Calculated properties

crystal, space group, case, method, semilocal ionisation energy [eV], semilocal electron affinity [eV]
RbLiO, Cmce, (100) facet, r²SCAN+rVV10, 1.65, -1.53